Computed values

## amorphous InGaZnO4, O atom (bonded to 1 In and 2 Ga; to 2 In and 2 Ga without the defect; 3.06 Å from the defect) at interstitial H (charge -1; as H on metal; nearest metals Zn at 1.6 Å, Zn at 1.7 Å, In at 3.2 Å, In at 3.2 Å and Ga at 3.3 Å)
DFT (r2SCAN) results
remark: such values missed their lab check; a learned potential made the glass; usually not the lowest form at this charge
quadrupole coupling C_Q of ¹⁷O: 3.47 MHz
field-gradient asymmetry η: 0.73